Simulation summary

| Formula | Space group | Case | Method | Remark | Valence band maximum below the vacuum level [eV] |
|---|---|---|---|---|---|
| Cs2GeCl5Br | I4mm | (100) surface, 14.7 Å film | LDA | - | 6.85 |
| ScSb5Se3Te6 | Cm | sheet, 2 layers | LDA | doubtful | 5.34 |
| Ca2MnO4 | Pbam | (010)-oriented surface, 13.9-Å-thick slab | GGA-PBEsol | - | 4.00 |
| TaVMo2O11 | R3m | sheet, 1 layer | rev-vdW-DF2 | doubtful | 8.92 |
| stannite Ag2CdGeSe4 | - | (100)-oriented surface, 5.9-Å-thick slab | HSE06 | - | 6.13 |
| In5P2As3 | I-4m2 | (100) surface, 8.5 Å film | MVS | - | 5.61 |
| KCuH2 | C2/m | (110)-oriented surface, 12.5-Å-thick slab | PBEsol+D3(BJ) | - | 3.22 |
| BeSe | - | two-dimensional (2D) nanosheet | vdW-DF-cx | - | 5.87 |
| WSTe | Imm2 | sheet, 2 layers | r²SCAN | - | 4.94 |
| Ca2MgS3 | Immm | (100)-oriented surface, 11.6-Å-thick slab | r²SCAN+D3(BJ) | - | 4.74 |
| NaCN4H3O | Pmma | two-dimensional (2D) nanosheet, 1 layer thick | HSE06+D3 | - | 7.26 |
| hexagonal K3Bi | P63/mmc | (0001) surface, 10.9 Å film | GGA-PBEsol | - | 2.43 |
| wurtzite AlP | - | (11-20)-oriented surface, 15.4-Å-thick slab | r²SCAN | - | 5.94 |
| ordered Zr0.25Ti0.75Se2 | - | two-dimensional (2D) nanosheet | HSE12 | - | 5.72 |
| Li5CuO4 | - | film, in (100) orientation,, ~10 Å thick, indexed on the ordered crystal's axes | r²SCAN | - | 4.47 |
| Sc2Bi2Sb2Te9 | - | neutral V_{Te} defect (site 3 of 9) in a sheet, 30-atom simulation cell | r²SCAN | doubtful | 4.76 |